Task: estimate the r2SCAN result for the (001) surface plane of plutonium monoantimonide (PuSb) (Fm-3m) (12.3 Å film).
Answer: magnetic moment 2.50 μB per atom

Task: estimate the r2SCAN result for HfZr2TiSi8 (Amm2).
Answer: formation energy -0.60 eV per atom

Task: estimate the PET-OMAD-S (machine-learned potential) result for Pb2SnSSe2 (Imm2).
Answer: lowest optical phonon at the zone centre (negative if imaginary) 24.13 cm⁻¹

Q: What does SevenNet-0 (machine-learned potential) give for CdAl4Sb4S (R3m)?
A: The elastic constant C44 is 14.83 GPa, the Poisson's ratio (Hill average) is 0.344, the longitudinal speed of sound in a polycrystal is 4.109 km/s, the transverse speed of sound in a polycrystal is 2.006 km/s and the elastic Debye temperature is 217.3 K.

Task: estimate the LDA result for Y2Ni4AlSi3 (C222).
Answer: density of states within about 0.4 eV of the Fermi level 0.596 states/eV per atom

Q: What does vdW-DF-cx give for the (100) surface plane of In4GaAsSb4 (I-4m2) (6.7 Å film)?
A: The computed band gap is 0.17 eV.

Q: What does PBEsol+DMFT give for a neutral hafnium vacancy defect in HfZr2CrN4 (I-4m2) (32-atom cell)?
A: The largest lasting moment of a d shell in the paramagnet is 3.034 μB and the largest instantaneous moment of a d shell is 3.306 μB.

Task: estimate the r2SCAN result for an arsenic substitutional on sulfur (next to 2 La, 3 Tl and 1 Y) in LaYTl2S4 (P2/m) (1 in 16).
Answer: net spin moment of the cell 1 μB and largest spin moment on one atom 0.369 μB

Q: What does PBEsol give for Sr6GeO8 (Fm-3m)?
A: The formation energy is -2.59 eV per atom.

Q: What does PBEsol give for a scandium substitutional on strontium in tetragonal strontium hafnate (I4/mcm) (1 in 6)?
A: The net spin moment of the cell is 0.938 μB and the largest spin moment on one atom is 0.542 μB.

Q: What does HSE06 give for the (100) surface plane of MgZn4Se5 (I-4) (9.0 Å film)?
A: The surface energy is 0.74 J/m².

Task: estimate the GAM result for MgHg3SeTe3 (Pmm2).
Answer: computed band gap 0.00 eV

Task: estimate the r²SCAN+D3(BJ) result for a nanosheet of Pt3PdS8 (R-3m) (2 layers).
Answer: electron affinity 5.34 eV

Q: What does r2SCAN give for a neutral yttrium vacancy defect in MgY2HfO6 (P2_1/c) (40-atom cell)?
A: The mean outward shift of the defect site's first shell of neighbours is 0.250 Å and the largest shift of a host atom is 0.358 Å.

Task: estimate the r²SCAN+D3(BJ)-ATM result for Pt substituting for Al in chalcopyrite CuAlS2 (I-42d) (1 in 8) (remark: doubtful: the moment doesn't fit the electron count, so bands are partly filled on this k-mesh).
Answer: computed widest gap near the Fermi level 1.540 eV and computed gap between filled and empty levels 0.000 eV
When undoped CuAlS2 (chalcopyrite, I-42d) is measured, the band gap is 3.49 eV.

Task: estimate the LDA result for the (010) surface plane of YSc5S6 (C2/m) (16.5 Å film) (remark: doubtful: it includes the strain energy of another functional's geometry).
Answer: surface energy 1.24 J/m²